Computed values

Compound, Case, Functional, Remark, Result
elementary step Rh(CH2CHCH2)3* → Rh(CH2CHCH2)2* + CH2CHCH2* over Rh(111) in the presence of 3.8 preadsorbed NH species per nm², slab area 1.57 × 10⁻¹⁴ cm² per cell, harmonic transition-state theory on RPBE//rev-vdW-DF2, "any barrier to entering the layer is left out; only an estimate, as no saddle converged; may be too fast, as any rise to the separated fragments isn't counted", "log10(reaction probability per collision from the gas) at 300 °C, site blocking by the layer ignored -14.7"
reaction Ru(PhEt)(chd)* → Ru(cyclo[CH2CHCHCHCHCH])(PhEt)* + H* on Ru(0001) precovered with 7.5 O per nm², "1.59 nm² cell, PhEt: ethylbenzene, chd: 1,3-cyclohexadiene", harmonic transition-state theory on optB88-vdW//rev-vdW-DF2, "the same calculation in rev-vdW-DF2 missed its lab check on clean surfaces' barriers; any barrier to entering the layer is left out; may be too fast, as any rise to the separated fragments isn't counted", "log10(reaction probability per collision from the gas) at 300 °C, site blocking by the layer ignored 0.0"
N2H4* → NH2NH* + H* on Mo(110) already carrying 8.0 × 10¹⁴ O adatoms/cm², slab area 1.12 × 10⁻¹⁴ cm² per cell, harmonic transition-state theory on RPBE//rev-vdW-DF2, "the barrier may be too high, as the path starts above the reactants' lowest state; any barrier to entering the layer is left out", "log10(reaction probability per collision from the gas) at 300 °C, site blocking by the layer ignored -7.7"
the reaction Ir(MeCp)(chd)* → Ir(chd)* + (MeCp)* on Ir(111) precovered with 1.2 (MeCp) per nm², "1.61 nm² cell, chd: 1,3-cyclohexadiene", harmonic transition-state theory on RPBE//rev-vdW-DF2, "the path may rise further; any barrier to entering the layer is left out; only an estimate, as no saddle converged; may be too fast, as any rise to the separated fragments isn't counted", "log10(reaction probability per collision from the gas) at 300 °C, site blocking by the layer ignored -29.0"
Cl loss from MoO2Cl2* to give MoO2Cl* and Cl* on the Si-terminated (112) facet of tetragonal-phase MoSi2 already covered by 8.1 Cl adatoms per nm², slab area 1.24 × 10⁻¹⁴ cm² per cell, harmonic transition-state theory on rev-vdW-DF2, "this method missed its lab check on clean surfaces' barriers; the layer has a lower arrangement that the search missed; the surface itself rearranges; the layer rearranges into a higher form than its reference, and a lower one may exist; may include a further rebuilding of the surface; no saddle was found on the path; may be too fast, as any rise to the separated fragments isn't counted", "log10(reaction probability per collision from the gas) at 300 °C, site blocking by the layer ignored -1.2"
the reaction Cu(hfac)(vtms)* → Cu(hfac)* + vtms* on Al-terminated θ-CuAl2(001) precovered with 5.5 CH3 per nm², "1.83 nm² cell, hfac: hexafluoroacetylacetonate, vtms: vinyltrimethylsilane, SiC5H12", harmonic transition-state theory on RPBE//rev-vdW-DF2, "the saddle has no imaginary mode on a rigid slab; the surface itself rearranges; the layer rearranges into a higher form than its reference, and a lower one may exist; may be too fast, as any rise to the separated fragments isn't counted; further bonds break past the saddle", "log10(reaction probability per collision from the gas) at 300 °C, site blocking by the layer ignored -25.0"
the reaction SiH3N(CH3)2* → SiH2N(CH3)2* + H* on Co/Si-terminated CoSi(100) precovered with 1.3 iPr-amd per nm², "1.56 nm² cell, iPr-amd: N,N'-diisopropylacetamidinate", harmonic transition-state theory on r2SCAN+rVV10//rev-vdW-DF2, "the same calculation in rev-vdW-DF2 missed its lab check on clean surfaces' barriers; the slab's lower magnetic state isn't used; may be too fast, as any rise to the separated fragments isn't counted", "log10(reaction probability per collision from the gas) at 300 °C, site blocking by the layer ignored 0.0"
reaction CO* → C* + O* on Si-terminated CoSi2(111) precovered with 16.1 Si per nm², slab area 1.12 × 10⁻¹⁴ cm² per cell, harmonic transition-state theory on RPBE//rev-vdW-DF2, -, log10 of the reaction probability per gas-surface collision at 300 °C -21.5